monoclinic NaMn$_{2}$CrCl$_{8}$ in P2/m, no. 10 / r²SCAN+U / nearest neighbours (Cr–Cl): 2.36 Å / nearest neighbours (Mn–Cl): 2.48 Å / nearest neighbours (Na–Cl): 2.65 Å
Bi4SiTe7 in P-3m1 / r²SCAN+rVV10 / electron density of states mass: 1.0 m_e / effective density of conduction states at 300 K: 2.5e+19 per cm³ / distance to the next conduction band: 0.01 eV / hole mass: 0.45 m_e / hole density of states mass: 0.77 m_e / effective density of valence states at 300 K: 1.7e+19 per cm³
orthorhombic CaRhGa$_{4}$ in Cmcm, no. 63 / r2SCAN meta-GGA / nearest neighbours (Rh–Ga): 2.45 Å / nearest neighbours (Ga–Ga): 2.64 Å / nearest neighbours (Ca–Ga): 2.97 Å
orthorhombic ordered ZnGa$_{0.5}$Al$_{2.5}$ in Cmcm, no. 63 / r2SCAN meta-GGA / shear modulus: 28.1 GPa / Young's modulus: 75.3 GPa / Poisson ratio: 0.34 / density: 4.09 g/cm³ / hydrostatic bulk modulus: 77.5 GPa / universal anisotropy index: 0.60
Sr2Pd3Zn4Ga in P-4m2 / r2SCAN meta-GGA / absorption of a small sphere in water (400 to 700 nm): 26 μm²/μm³ / absorption of a small sphere in water (700 to 1350 nm): 4.3 μm²/μm³
tetragonal Zr$_{4}$Co$_{3}$In$_{16}$ in P4/mmm, no. 123 / r2SCAN meta-GGA / mean interband ε2 from 800 to 2500 nm: 37
tetragonal Sr$_{2}$FeO$_{3}$Cl in P4/nmm, no. 129 / r²SCAN+U / shear modulus: 46.7 GPa / Young's modulus: 116 GPa / Poisson ratio: 0.24 / density: 4.70 g/cm³ / hydrostatic bulk modulus: 68.6 GPa / universal anisotropy index: 0.82
rhombohedral KNa$_{2}$BiBr$_{6}$ in R3, no. 146 / r²SCAN+rVV10 / nearest neighbours (Bi–Br): 2.85 Å / nearest neighbours (Na–Br): 2.90 Å / nearest neighbours (K–Br): 3.17 Å
Co3Al in Fm-3m / r2SCAN meta-GGA / plasma frequency: 6.82 eV / rms Fermi velocity: 5.61 ×10⁵ m/s / resistivity times mean free path: 8.64 ×10⁻¹⁶ Ω m² / spin polarisation of current: 85 %
Rb3PbCu2F9 in P-3m1 / r2SCAN meta-GGA / magnetisation: 0.098 T / spin polarisation at Fermi level: -100 %
YPd4In3 in P4/mmm / r2SCAN meta-GGA / theoretical band gap: 0.00 eV
monoclinic AuV$_{2}$O$_{6}$ in C2/c, no. 15 / r²SCAN+U / largest spin moment within a sphere: 0.33 μB
hexagonal Ti$_{2}$CrB$_{6}$ in P6/mmm, no. 191 / r2SCAN meta-GGA / elastic constant (C11): 660 GPa / elastic constant (C12): 80.3 GPa / elastic constant (C13): 89.1 GPa / elastic constant (C33): 441 GPa / elastic constant (C44): 223 GPa
monoclinic W$_{2}$CoPt$_{8}$ in C2/m, no. 12 / r2SCAN meta-GGA / site moments (Co): 2.22 μB
VCrRuGe in F-43m / r2SCAN meta-GGA / mean Bader charge (V): 0.93 e / mean Bader charge (Cr): 0.38 e / mean Bader charge (Ru): -1.00 e / mean Bader charge (Ge): -0.31 e
Cs2K2Cd3O5 in P-1 / r²SCAN shifted to the HSE06 gap / theoretical onset above band gap: 0.05 eV / onset of direct absorption at 10 per μm: 3.32 eV / direct absorption at 589 nm: 0.00 per μm / efficiency of an ideal solar cell 0.5 μm thick by direct absorption: 9.7 %
Na2BePH in P21/m / r²SCAN shifted to the HSE06 gap / theoretical onset above band gap: 0.15 eV / onset of direct absorption at 10 per μm: 2.69 eV / direct absorption at 589 nm: 0.00 per μm / efficiency of an ideal solar cell 0.5 μm thick by direct absorption: 8.9 %
triclinic Cs$_{2}$CdCr$_{4}$O$_{14}$·2H$_{2}$O in P$\bar{1}$, no. 2 / HSE06 hybrid DFT / theoretical band gap: 4.18 eV
Ra3Mn2RuO9 in R3m / HSE06 hybrid DFT / theoretical least direct gap: 1.85 eV
CsKGeTe3 in P-1 / r²SCAN+rVV10 / mean Bader charge (Cs): 0.78 e / mean Bader charge (K): 0.81 e / mean Bader charge (Ge): 0.47 e / mean Bader charge (Te): -0.69 e
alfredopetrovite (Al$_{2}$(SeO$_{3}$)$_{3}$·6H$_{2}$O) / r²SCAN+rVV10 shifted to the HSE06 gap / refractive index at long wavelengths: 1.60 / electronic permittivity: 2.56 / refractive index at 589 nm: 1.62 / birefringence at long wavelengths: 0.024 / birefringence at 589 nm: 0.026 / Abbe number: 51
triclinic C$_{10}$H$_{14}$B$_{2}$CdCl$_{4}$N$_{2}$O$_{4}$ in P$\bar{1}$, no. 2 / r²SCAN+rVV10 / electrons per atom (filled shells, Cl 3p): 5.7 / band centre from the valence band top (filled shells, Cl 3p): -1.01 eV
orthorhombic Cs$_{3}$Cu$_{2}$Cl$_{5}$ in Pnma, no. 62 / r²SCAN+rVV10 / energy above hull: 9 meV/atom / cohesive energy: 3.39 eV/atom / density: 3.81 g/cm³
monoclinic AmTi$_{2}$O$_{6}$ in C2/m, no. 12 / r2SCAN meta-GGA / formation energy: -3.25 eV per atom
tetragonal BaPdCm$_{2}$O$_{5}$ in P4/mbm, no. 127 / r2SCAN meta-GGA / nearest neighbours (Pd–O): 2.00 Å / nearest neighbours (Cm–O): 2.29 Å / nearest neighbours (Ba–O): 2.96 Å
triclinic RhV$_{4}$S$_{8}$ in P$\bar{1}$, no. 2 / r2SCAN meta-GGA / nearest neighbours (V–S): 2.28 Å / nearest neighbours (Rh–S): 2.39 Å
monoclinic Y$_{4}$SnSb$_{2}$Se in P2/m, no. 10, Mössbauer hyperfine parameters of 119Sn / r²SCAN+rVV10 / isomer shift against CaSnO3 or SnO2 (Sn): 1.92 mm/s / quadrupole splitting (Sn): 0.20 mm/s / field gradient Vzz (Sn): -2.22 ×10²¹ V/m² / field gradient's asymmetry (Sn): 0.83
orthorhombic Rb$_{2}$CoPd$_{2}$S$_{4}$ in Fmmm, no. 69 / r²SCAN+rVV10 / electron density of states mass: 2.2 m_e / effective density of conduction states at 300 K: 8.3e+19 per cm³ / distance to the next conduction band of its spin: 0.08 eV / hole mass: 24 m_e / hole density of states mass: 12 m_e / effective density of valence states at 300 K: 1e+21 per cm³
tetragonal Cs$_{2}$CuBrCl$_{3}$ in I4mm, no. 107 / r²SCAN+rVV10 / site moments (Cu): 0.57 μB / site moments (Br): 0.08 μB
trigonal Na$_{2}$BaMg(PO$_{4}$)$_{2}$ in P$\bar{3}$, no. 147 / HSE06 hybrid DFT / theoretical least direct gap: 7.37 eV / theoretical band gap with spin-orbit coupling: 7.09 eV
tetragonal Pd$_{6}$SnTe$_{2}$ in I4mm, no. 107, Mössbauer hyperfine parameters of 119Sn / r2SCAN meta-GGA / isomer shift against CaSnO3 or SnO2 (Sn): 1.59 mm/s / quadrupole splitting (Sn): 0.28 mm/s / field gradient Vzz (Sn): -3.33 ×10²¹ V/m² / field gradient's asymmetry (Sn): 0.00
monoclinic Ba$_{5}$Bi$_{2}$O$_{9}$(O$_{2}$) in C2, no. 5 / r²SCAN with spin–orbit coupling / r2SCAN gap with the coupling: 1.65 eV